Calculated properties

1. 4H-SiC (space group P63mc), Ga on Si's site next to N on C's site: HSE06 M_tot (q = 0) 0 μB
2. α-Al2O3 (space group R-3c), N on O's site next to Y on Al's site: HSE06 (remark: N_O–Y_Al(+4) may not be converged; the host may rearrange around N_O–Y_Al(+4)) M_tot (q = +4) 1 μB
3. quartz (silica) (space group P3221), sulfur–nitrogen defect pair (SO–NO): HSE06 M_tot (q = +1) 0 μB, M_tot (q = 0) 1 μB, M_tot (q = -1) 0 μB
4. monoclinic HfZrO4 (HZO) (space group Pc), hydrogen–tungsten defect pair (H_i–W_Hf), chemically ordered alloy: HSE06 M_tot (q = +3) 0 μB, M_tot (q = +2) 1 μB, M_tot (q = +1) 2 μB, M_tot (q = 0) 1 μB, M_tot (q = -1) 2 μB, M_tot (q = -2) 1 μB
5. β-gallium oxide, iron substitutional on gallium (FeGa): HSE06 M_tot (q = 0) 5 μB, M_tot (q = -1) 4 μB
6. monoclinic hafnium oxide, barium–barium defect pair (BaHf–BaHf): HSE06 M_tot (q = 0) 0 μB, M_tot (q = -4) 0 μB
7. diamond cubic silicon, nickel–carbon defect pair (Ni_i–C_Si): HSE06 M_tot (q = 0) 0 μB
8. monoclinic zirconia (space group P21/c), strontium substitutional on zirconium (SrZr): HSE06 M_tot (q = -2) 0 μB
9. monoclinic InGaZnO4 (IGZO) (space group P2/m), indium monovacancy (VIn), chemically ordered alloy: HSE06 (remark: the host may rearrange around v_In(0)) M_tot (q = 0) 1 μB
10. wurtzite gallium nitride, lithium–boron defect pair (LiGa–BGa): HSE06 M_tot (q = 0) 0 μB, M_tot (q = -1) 1 μB, M_tot (q = -2) 0 μB
11. cubic gallium arsenide, silicon–selenium defect pair (SiAs–SeAs): HSE06 M_tot (q = 0) 0 μB